Q: What does r²SCAN give for Cs3Sc(AsO4)2 in P-3m1?
A: The magnetic moment is 0.0 μB/atom.

Task: estimate the r2SCAN+rVV10 result for NbOCl2F in Cmcm, No. 63.
Answer: magnetic moment 0.0 μB/atom

Task: estimate the r2SCAN+rVV10 result for Ba3NPo in Pm-3m, No. 221.
Answer: magnetic moment 0.0 μB/atom

Task: estimate the r²SCAN result for Na3MoO4Cl in P4/nmm, No. 129.
Answer: magnetic moment 0.0 μB/atom

Task: estimate the r²SCAN result for HfPd2Cu in P4/mmm, No. 123.
Answer: magnetic moment 0.0 μB/atom

Q: What does r2SCAN+rVV10 give for NaCaP in F-43m, No. 216?
A: The magnetic moment is 0.0 μB/atom.

Q: What does GGA-PBEsol give for B2 MgTl in Pm-3m?
A: The magnetic moment is 0.0 μB/atom.

Task: estimate the r2SCAN+rVV10 result for CuTaN2 in P63/mmc, No. 194.
Answer: magnetic moment 0.0 μB/atom

Q: What does r2SCAN+U give for CeAc2O4S in R-3m, No. 166?
A: The magnetic moment is 0.0 μB/atom.

Task: estimate the r²SCAN result for IrPS in Pca21, No. 29.
Answer: magnetic moment 0.0 μB/atom

Q: What does LDA give for Pt2PbSn2 in P63/mmc, No. 194?
A: The magnetic moment is 0.0 μB/atom.

Task: estimate the r²SCAN result for RbIO3 in I-43m, No. 217.
Answer: magnetic moment 0.0 μB/atom